DFT results

crystal	symmetry	functional	result
Fe5Co6Al	Immm	r2SCAN meta-GGA	rigidity modulus 122 GPa; elastic modulus 304 GPa; Poisson's ratio σ 0.25; density 7.97 g/cm^3; bulk modulus of elasticity 201 GPa; universal anisotropy index (5G_V/G$_R$ + K$_V$/K$_R$ − 6) 0.43
Zr-Fe-Cu compound Zr$_2$Fe$_3$Cu	P6$_3$/mmc	r2SCAN meta-GGA	electronic DOS at the Fermi energy 0.72 per eV per atom